Simulation summary

| Formula | Symmetry | Case | Theory | Remark | Result |
|---|---|---|---|---|---|
| Co6Ga5Ge | Cmmm, #65 | - | r2SCAN+rVV10 | - | density of states within about 0.4 eV of the Fermi energy 0.451 states/eV per atom; degree of spin polarisation around EF 21.58 %; highest spin moment of any atom 0.638 μB |
| Hf2Ge | I4/mcm, #140 | germanium-site vanadium, 1 of 8 replaced | HSEsol | - | density of states within about 0.4 eV of the Fermi energy 0.535 states/eV per atom |
| Sc3Si5 | P31m, #157 | - | HSEsol | doubtful: the average over energy may be far from the value at the Fermi level itself, and can even change the other way | density of states within about 0.4 eV of the Fermi energy 0.306 states/eV per atom |
| SrLaIr | P2_1/m, #11 | point defect Au(Ir), 1 of 8 replaced | v2-sregTM | - | density of states within about 0.4 eV of the Fermi energy 0.644 states/eV per atom |
| CaPt2GeSi | P4/nmm, #129 | neutral point defect Pt(Si), 30 atoms per supercell | GGA-PBEsol | - | density of states within about 0.4 eV of the Fermi energy 0.474 states/eV per atom |
| ScCu9In2 | C2/m | neutral Cu-on-In antisite, 36-atom cell | GGA-PBEsol | - | density of states within about 0.4 eV of the Fermi energy 0.475 states/eV per atom |
| Hf3Fe2In3 | P31m, #157 | point defect Sn(In), 1 of 9 replaced | r2SCAN meta-GGA | - | density of states within about 0.4 eV of the Fermi energy 0.686 states/eV per atom |
| BaHfP2 | R-3m, #166 | neutral point defect V(Ba), 28 atoms per supercell | r2SCAN meta-GGA | - | density of states within about 0.4 eV of the Fermi energy 0.313 states/eV per atom |
| Ag3CuZn12 | P4/mmm | Hg substituting for Ag (site 2 of 2), 8.33% Hg | r2SCAN meta-GGA | - | density of states within about 0.4 eV of the Fermi energy 0.253 states/eV per atom |
| Zr3O | P6322 | - | DFT-LDA | - | density of states within about 0.4 eV of the Fermi energy 0.723 states/eV per atom |
| VHf2TaC4 | R-3m, #166 | neutral point defect Vac(V), 32 atoms per supercell | v2-sregTM | - | density of states within about 0.4 eV of the Fermi energy 0.301 states/eV per atom |
| WRu3Si2 | P4/mmm, #123 | - | SCAN | - | density of states within about 0.4 eV of the Fermi energy 0.389 states/eV per atom |
| Y4InS2 | P2_1/m, #11 | neutral point defect V(Y) (4-fold site), 28 atoms per supercell | BEEF-vdW | - | density of states within about 0.4 eV of the Fermi energy 0.639 states/eV per atom |
| Ti3WMo2B4 | Amm2, #38 | neutral point defect V(Mo), 30 atoms per supercell | r2SCAN+SOC | - | density of states within about 0.4 eV of the Fermi energy 0.435 states/eV per atom |
| Cu3AsS4 | Pmn2_1, #31 | point defect Pt(As), 1 of 4 replaced | GGA-PBEsol | - | density of states within about 0.4 eV of the Fermi energy 0.339 states/eV per atom |
| niobium(IV) selenide (NbSe2) | P-6m2, #187 | point defect Si(Se) (site 4 of 4), 1 of 24 replaced | r2SCAN+D3(BJ) | - | density of states within about 0.4 eV of the Fermi energy 0.701 states/eV per atom |